Formula	Symmetry	Method	Result
RaBaFeMoO6	F-43m, No. 216	r²SCAN+U	enthalpy of formation -2.50 eV atom⁻¹
ordered Na0.5Li0.5AsS2	P1, No. 1	r2SCAN	magnetic moment 0.00 μB/atom
Cs2Cd3Te4	P42/mcm	r²SCAN+rVV10	enthalpy of formation -0.85 eV atom⁻¹
TlAuTe	Pmma, No. 51	HSE06	computed band gap 0.00 eV